crystal & case & theory & remark & result \\
\hline
Cu at the Σ13 (510)[001] symmetric tilt grain boundary in bcc Mo & most stable interstitial site, one solute atom per 0.76 nm² & DFT (r2SCAN) & this method missed its lab check & energy change on moving the solute from a substitutional site in bulk Mo to the segregation site -1.02 eV \\
Ta segregated to the coincidence interface between Mo(001) and TiN(001) & one solute atom per 0.79 nm², matched at 8:9 surface cells, rotated by 45°, TiN strained by -0.7% and -0.7% & DFT (r2SCAN) & not checked against measurements; an idealized interface, with no sites tried inside the TiN & ΔE$_{seg}$ for the most stable segregation site, bulk Mo substitutional reference (negative = attractive) -0.36 eV \\
Ta at the coincidence interface of Mo(110) with bcc Ta(110) & substituting on the most open Mo site, one solute atom per 0.63 nm², matched at 9:8 surface cells, rotated by 19.5°, Ta strained by 1.1% and 1.1% & DFT (r2SCAN) & not checked against measurements; an idealized interface, with no sites tried inside the Ta; an atom of the conductor has entered the other material & energy change on moving the solute from a substitutional site in bulk Mo to the segregation site 0.81 eV \\